{"compound": "wurtzite AlN", "system": "V_N–Y_Al pair, charge +2, spin 1/2, about Cs symmetry, nucleus: N with 4 Al at 1.84 to 1.92 Å, 1.84 Å from the atom with the most spin, mean of 2 alike", "method": "r2SCAN on HSE06 geometries", "remark": "in a test radical the isotropic part was over 25% off the all-electron value", "isotropic ¹⁴N hfcc [MHz]": 9.06, "¹⁴N anisotropic hyperfine constant b (A∥ = a + 2b) [MHz]": 2.15}
{"compound": "wurtzite GaN", "system": "W_Ga center, charge +1, spin 1, about C3v symmetry, nucleus: N with 3 Ga at 1.98 Å and 1 W at 2.03 Å, 2.03 Å from the atom with the most spin", "method": "DD-PBE0 on HSE06 geometries", "isotropic ¹⁴N hfcc [MHz]": -2.76, "¹⁴N anisotropic hyperfine constant b (A∥ = a + 2b) [MHz]": -1.05, "quadrupolar coupling constant CQ for nitrogen-14 [MHz]": -0.24, "net spin within the atom's Voronoi cell [electrons]": 0.089}
{"compound": "beta-Si₃N₄", "space_group": "P6₃/m", "system": "Si_N–Ge_Si pair, charge +2, spin 1/2, on the N site with 3 Si at a mean 1.74 Å, about Cs symmetry, nucleus: N with 3 Si at 1.73 Å, 5.39 Å from the atom with the most spin, mean of 2 alike", "method": "PBEsol on HSE06 geometries", "isotropic ¹⁴N hfcc [MHz]": 1.17, "¹⁴N anisotropic hyperfine constant b (A∥ = a + 2b) [MHz]": 0.31, "quadrupolar coupling constant CQ for nitrogen-14 [MHz]": -2.15, "net spin within the atom's Voronoi cell [electrons]": 0.005}
{"compound": "hexagonal BN", "system": "N_B–B_N pair, at the measured lattice, charge +1, spin 1/2, about Cs symmetry, nucleus: N with 1 N at 1.34 Å and 2 B at 1.45 to 1.54 Å, with the most spin", "method": "DFT-HSE06", "isotropic ¹⁴N hfcc [MHz]": 14.7, "¹⁴N anisotropic hyperfine constant b (A∥ = a + 2b) [MHz]": 20.1, "net spin within the atom's Voronoi cell [electrons]": 0.357, "site-projected net spin of s character (PAW sphere) [electrons]": 0.010, "l = 1 component of the spin population in the atom's PAW sphere [electrons]": 0.246}
{"compound": "sinoite (Si₂N₂O)", "system": "O_N–C_N pair, charge +1, spin 1/2, about C1 symmetry, nucleus: N with 3 Si at 1.69 to 1.74 Å, 2.82 Å from the atom with the most spin", "method": "DFT-HSE06", "isotropic ¹⁴N hfcc [MHz]": 7.44, "¹⁴N anisotropic hyperfine constant b (A∥ = a + 2b) [MHz]": 1.74, "quadrupolar coupling constant CQ for nitrogen-14 [MHz]": -2.16, "ηQ": 0.20, "net spin within the atom's Voronoi cell [electrons]": 0.032, "site-projected net spin of s character (PAW sphere) [electrons]": 0.003}
{"compound": "B4 ZnO", "system": "N_O–Ag_Zn pair, charge +2, spin 1, about Cs symmetry, nucleus: N with 1 O at 1.26 Å, 1 Zn at 2.05 Å and 1 Ag at 2.13 Å, part of the defect and with the most spin", "method": "DFT-HSE06", "isotropic ¹⁴N hfcc [MHz]": 20.2, "¹⁴N anisotropic hyperfine constant b (A∥ = a + 2b) [MHz]": -16.6, "quadrupolar coupling constant CQ for nitrogen-14 [MHz]": 2.02, "ηQ": 0.61, "net spin within the atom's Voronoi cell [electrons]": 1.132, "site-projected net spin of s character (PAW sphere) [electrons]": 0.028}
{"compound": "bixbyite In₂O₃", "system": "N_O–N_O pair, charge +2, spin 1, about C2 symmetry, nucleus: N with 1 N at 1.29 Å and 3 In at 2.25 to 2.47 Å, part of the defect and with the most spin, mean of 2 alike", "method": "r2SCAN on HSE06 geometries", "remark": "in a test radical the isotropic part was over 25% off the all-electron value", "isotropic ¹⁴N hfcc [MHz]": 22.7, "¹⁴N anisotropic hyperfine constant b (A∥ = a + 2b) [MHz]": -11.1}